rev-vdW-DF2//r2SCAN+rVV10 run on amorphous SiO2 surface bearing 4.1 OH groups per nm², reaction O-H* + Ru(EtCp)2 → O-Ru(EtCp)* + EtCpH (Ru(EtCp)2 = bis(ethylcyclopentadienyl)ruthenium) at a full inhibitor layer of methanesulfonic acid (bound by MeSO3H + OH* → CH3SO3* + H2O; 3.4 per nm²), less one molecule per cell,, supercell area of 1.45 nm² (remark: not checked against measurements; one patch of a glass that a learned potential made; the slab has a lower form) finished: final-state energy with products adsorbed, relative to reactants at infinite separation = 1.16 eV, reaction energy between isolated reactants and isolated products = 1.76 eV